Simulation summary

When a vacancy of N in h-BN in P63/mmc (at the measured lattice, charge 0, spin 1/2, about Cs symmetry, nucleus: B with 2 N at 1.44 Å, with the most spin) is calculated with r²SCAN on HSE06 geometries (remark: in a test radical the isotropic part was over 25% off the all-electron value), the ¹¹B isotropic HFCC is 302 MHz and the axial part b of the boron-11 hyperfine tensor (where A∥ = a + 2b) is 21.7 MHz.